## C13H8BrClFNO (P-1)
r2SCAN+rVV10 results
electron effective mass at 14° from [1−11]: 3.1 m₀
electron effective mass at 25° from the normal to the bc plane: 11 m₀
electron effective mass at 20° from [011]: 27 m₀